TiTc3 [Fm-3m] by DFT-r2SCAN -> formation energy per atom -0.26 eV/atom
K4OBr2 [C2/m] by r2SCAN+rVV10 -> magnetization M 0.00 μ_B/atom
Ti2Ga2C [P63/mmc], wavelength: 532, thickness: 10 by PBEsol, for the best-conducting or the mean polarisation -> lowest plasmon energy for the electric field along the most conductive direction or averaged over directions 15.41 eV
Pt4In4Al [R-3m] by DFT-r2SCAN -> cell volume per atom 18.4 Å3/atom
HfSiTe [P4/nmm] by rev-vdW-DF2 -> formation energy per atom -0.72 eV/atom
rucklidgeite (PbBi2Te4) [R-3m] by r2SCAN+rVV10 -> formation energy per atom -0.33 eV/atom [experimental value: formation enthalpy = -168.5 kJ/mol (298 K)]
YHf2TaO8 [P2/c] by DFT-r2SCAN -> cell volume per atom 11.7 Å3/atom
Ga2NbZr3 [P-3m1] by DFT-r2SCAN -> electron-phonon resistivity at 300 K 68.3 micro-ohm cm
InRuSc2 [Fm-3m] by DFT-r2SCAN -> spin polarization of the current (negative for minority spin) 0.0 %, smallest principal plasma frequency 4.50 eV, ωp (maximum over directions) 4.50 eV, resistivity scaling figure of merit ρ0 × λ 12.9 10⁻¹⁶ Ω m², resistivity times electron mean free path along the axis where the product is smallest 12.9 10⁻¹⁶ Ω m², resistivity scaling figure of merit ρ0 × λ (worst axis) 12.9 10⁻¹⁶ Ω m²
BeCu [Cmcm] by DFT-r2SCAN -> energy above the convex hull of competing phases 52 meV per atom, DOS at the Fermi level 0.23 per eV per atom
NaZn2Ga2 [I4/mmm] by DFT-r2SCAN -> cell volume per atom 18.8 Å3/atom
Mg3NaSiAs [P4/nmm] by DFT-r2SCAN -> me* 0.40 m0
NbGa2Al [I4/mmm] by DFT-r2SCAN -> cell volume per atom 15.5 Å3/atom
wurtsalt ZrZnN2 by DFT-r2SCAN -> formation energy per atom -1.12 eV/atom
Be2CuTi [Fm-3m] by r2SCAN+rVV10 -> D_calc 4.98 g/cm³, energy above the convex hull of competing phases 142 meV per atom, cohesion energy 4.31 eV/atom, DOS at the Fermi level 0.37 per eV per atom
Tl3PtPd2 [Cccm] by DFT-r2SCAN -> r2SCAN plasma frequency 4.40 eV, line resistivity at 8 nm linewidth and 300 K (square cross-section, r2SCAN) 21.3 micro-ohm cm, electrical resistivity due to phonon scattering at 77 K, calculated with Ziman's formula and the r2SCAN functional 5.42 micro-ohm cm, r2SCAN relative temperature coefficient of the electron-phonon resistivity, d(ln ρ)/dT, at 300 K 0.34 % per K, Drude momentum relaxation time at T = 300 K calculated with r²SCAN 10.3 fs, ratio of the largest to the smallest principal resistivity 4.92